zinc blende cadmium telluride (F-43m, #216), tin dopant on a cadmium site, defect charge of 0 by DFT-r2SCAN (remark: such values missed their lab check, which had only other elements) → initial-state Te 3d binding-energy shift from the perfect crystal (one atom 3.0 Å from the defect's centre) -0.06 eV, initial-state Te 3d binding-energy shift from the perfect crystal (mean over 3 atoms 3.1 Å from the defect's centre) -0.12 eV, initial-state Cd 3d binding-energy shift from the perfect crystal (mean over 12 atoms 4.7 Å from the defect's centre) 0.01 eV, initial-state Te 3d binding-energy shift from the perfect crystal (mean over 4 atoms 5.4 Å from the defect's centre) 0.03 eV